Simulation summary

tetragonal CmFePO [P4/nmm] was studied in r2SCAN, where its plasma frequency equals 0.47 eV, its rms Fermi velocity equals 2.20 ×10⁵ m/s, its resistivity times mean free path equals 564 ×10⁻¹⁶ Ω m², its lowest plasma frequency equals 0.08 eV, its highest plasma frequency equals 0.57 eV and its resistivity times mean free path along best axis equals 383 ×10⁻¹⁶ Ω m².

Within r2SCAN, Mg3Ni4P4 [Immm] is found to have a plasma frequency of 3.72 eV, a rms Fermi velocity of 4.24 ×10⁵ m/s, a resistivity times mean free path of 15.8 ×10⁻¹⁶ Ω m², a lowest plasma frequency of 2.68 eV, a highest plasma frequency of 4.50 eV and a resistivity times mean free path along best axis of 11.3 ×10⁻¹⁶ Ω m².